Simulation summary

Calculations on hexagonal trifluorosulfonium tetrafluoroborate [No. 186] with the Bethe-Salpeter equation for an X-ray absorption spectrum (on r2SCAN's bands) yield a S K-edge XANES first-peak cross section (BSE) of 1.47 Mb.